DFT (PBEsol) predicts that CsRbBr2 (space group P-6m2, no. 187) (superlattice with a 1 + 1 repeat) has a mean high-frequency relative permittivity of 2.648, a mean long-wavelength refractive index of 1.627 and a birefringence Δn (ne − no) of 0.040. EV93 gives BaZnO2 (space group P3_121, no. 152) (uniaxially strained by -3.6% along [0001], zero transverse strain) a mean high-frequency relative permittivity of 3.985, a mean long-wavelength refractive index of 1.996 and a birefringence Δn (ne − no) of 0.001. r²SCAN+D3(BJ)-ATM predicts that NaSr2InBr6 (space group R3, no. 146) has a mean high-frequency relative permittivity of 3.123, a mean long-wavelength refractive index of 1.767 and a birefringence Δn (ne − no) of -0.027. DFT (PBEsol) predicts that CdSb2 (space group Pna21) (remark: doubtful) has a mean high-frequency relative permittivity of 14.58, a direction-averaged lattice contribution to the thermal conductivity at 300 K of 2.897 W/m-K, a directionally averaged lattice thermal conductivity at 300 K without isotope scattering of 2.910 W/m-K and a mean long-wavelength refractive index of 3.818.